Computed values

Formula	Symmetry	System	Method	Result
C9 Ca9 Se2 Te1	P-62m, hexagonal	-	r2SCAN	mean atomic volume 19.6 Å3/atom
Ga1 La4 Sb1	C2/c, monoclinic	(100) surface, 4.1 Å slab	BLYP	specific surface energy 0.78 J m-2
Br1 Cl5 Cs2 Ge1	I4mm, tetragonal	-	r2SCAN	calculated direct band gap 2.201 eV
Br4 Cs1 O2 Pu1 Rb1	Cm, monoclinic	-	MACE-MPA-0 (machine-learned potential)	formation energy per atom -2.07 eV per atom